Simulation summary

| Crystal | Case | Functional | Remark | Result |
|---|---|---|---|---|
| third activated complex of the reaction in which an aqueous OH⁻ ion breaks the silicon–oxygen bond of the SiO2 model compound SiF3-OSiH3 | 4 further explicit waters, etchant at 1 mol/L, associative path; at this point: 2 H transfers | B3LYP-D4/C-PCM | - | Si-O distance (bond to the leaving group) 1.792 Å; magnitude of the imaginary frequency 724 cm-1 |
| amorphous 3:1:2 indium-gallium-zinc oxide | Ga atom (with a share of the trapped electrons; neighbours O at 1.90, 1.94 and 1.95 Å; nearest metal Zn at 2.49 Å; 1.61 Å from the defect) at an O vacancy with one H 3.6 Å away (charge -1; as H on metal; the missing O was bonded to 3 In and 1 Ga; the metals nearest to the vacant site are Zn at 1.5 Å, Ga at 1.6 Å, In at 2.5 Å, Zn at 2.8 Å and Zn at 3.5 Å) | HSE06 ΔSCF on r2SCAN geometries | not checked against measurements; a learned potential made the glass; it may ionize in a larger cell; metals trap two of the electrons, and in HSE06 such forms are almost never as stable as charge +1; without the cell's charged background, about 0.2 eV higher per unit of positive charge | core-level Ga 2p binding-energy shift (relative to its element's mean in the defect-free film) -0.56 eV |